First-principles data

AsGa4N3 [P3m1, No. 156], uniaxially strained by +3% along [1-100] by PET-MAD-S 1.6 (machine-learned potential) → atomic volume 13.9 Å3/atom
Au2Br3Cs6I [C2, No. 5] by DD-r2SCANH → theoretical direct band gap 5.214 eV
InAlSb2 [P-4m2] by r²SCAN → atomic volume 32.2 Å3/atom
Br4K2NaRb [P2/m, No. 10], ε_biax = -1.5% in the (001) plane by r2SCAN+D3(BJ)-ATM → strain energy 1.149 meV per atom, mean in-plane normal stress in the tension-positive convention -0.362 GPa
potassium nitrite [C2, No. 5] by GAM → bulk elastic modulus 19 GPa
double perovskite Ba2O6SbSc, ε_biax = +2.25% in the (001) plane by PET-OMAD-S (machine-learned potential) → atomic volume 14.2 Å3/atom
Cu2PbSe2SiTe2 [C2, No. 5] by optB86b-vdW+U → hole effective mass (harmonic mean over directions) 0.740 m₀
Zr3TiO8 [P-43m], +1.6% biaxial strain in the (001) plane, other dimensions held by HSEsol → theoretical direct band gap 5.004 eV
AlAs3BGa [C222_1, No. 20] by r²SCAN → CBM effective mass 0.32 m₀
InNiPt2 [P4/mmm, No. 123] by HSE → net magnetic moment μ 0.31 μB per atom
Co4Pt [I4/m, No. 87] by r²SCAN → atomic volume 11.9 Å3/atom
LaCo5Al2 [I4/mmm] by LDA → density of electronic states g(E) within roughly 0.2 eV on either side of the Fermi level 1.121 states/eV per atom, near-EF spin polarization -45.29 %, maximum local spin moment 1.089 μB
Au2MoPt2 [P-3m1, No. 164], uniaxially strained by -1% along [1-100] by r²SCAN → atomic volume 16.2 Å3/atom
SrIrF6 [R-3] by GGA-PBEsol → bulk elastic modulus 4 GPa
Al3InP3Sb [Pmm2, No. 25], +3% (001) biaxial strain, out-of-plane dimension fixed by HSE (remark: without LO-TO splitting) → highest Γ-point phonon frequency 406 cm-1
Ag2Gd3Ni [P4/mmm, No. 123] by MACE-MPA-0 (machine-learned potential) → atomic volume 23.3 Å3/atom
CdPbSe4Sn2 [P2/m, No. 10], uniaxially strained by -1.5% along [100] by r2SCAN+SOC → strain energy 0.980 meV per atom, uniaxial stress (+ tensile, − compressive) -0.780 GPa
Ag5Sn [P-62m, No. 189], ε_biax = +2% in the (0001) plane by PET-OMat-S (machine-learned potential) → atomic volume 19.2 Å3/atom
HfZrSe3Te [P3m1] by HSE06+D3(BJ) → atomic volume 24.8 Å3/atom
AgMgZn2 [P4/mmm, No. 123] by r²SCAN → c-axis resistivity–mean free path product 9.074 10⁻¹⁶ Ω m²
Al3InN6Sc2 [P-3m1, No. 164] by HSE → atomic volume 10.0 Å3/atom
double perovskite Ba2NbO6Sc [Fm-3m, No. 225], under 8 GPa pressure by GGA-PBEsol → atomic volume 13.1 Å3/atom
Li2S2ScSe2Tl [P1, No. 1], -2.25% strain along the [010] axis, no transverse cell relaxation by GW (G₀W₀@r2SCAN) → theoretical direct band gap 3.344 eV
AlH6KLiNa [F-43m, No. 216] by r2SCAN+D3(BJ)-ATM (remark: doubtful: the cell and its end members may not have kept one structure) → ΔH_mix relative to K2LiAlH6 (Fm-3m) and Na2LiAlH6 (Fm-3m) 8.646 meV per atom
Co2P2SSe [P2_1, No. 4] by r²SCAN → average distance from Se to its 4 nearest neighbors 2.330 Å, average distance from S to its 4 nearest neighbors 2.278 Å
AuGaZr2 [Pmm2, No. 25] by HSE → theoretical band gap 0.00 eV
Cd2K2S4Sr [C2/m, No. 12] by GGA-PBEsol (remark: doubtful) → hole effective mass (harmonic mean over directions) 0.967 m₀
Ba4BiITe2 [I4/mmm, No. 139] by GGA-PBEsol (remark: without LO-TO splitting) → highest Γ-point phonon frequency 103 cm-1
Ba2NbO6Sb [C2/m, No. 12] by GGA-PBEsol (remark: doubtful) → mean clamped-ion dielectric constant 6.838, long-wavelength refractive index n∞ averaged over polarisation directions 2.615
KLiS [P4/nmm, No. 129] by PET-OMAD-S (machine-learned potential) → isotropic shear modulus μ (Hill approximation) 18.11 GPa, Young's modulus (Voigt–Reuss–Hill average) 44.96 GPa, C11 55.12 GPa, C12 14.15 GPa, C13 19.63 GPa, C33 44.39 GPa
Ag3TiF7 [R3m] by GGA-PBEsol → cell parameter a 7.183 Å, cell parameter along the c axis 9.621 Å, density 5.845 g/cm^3, mean nearest-neighbour distance 2.048 Å, average distance from Ag to its 9 nearest neighbors 2.583 Å
CuBTeSe [Cc] by GGA-PBEsol → bulk elastic modulus 89 GPa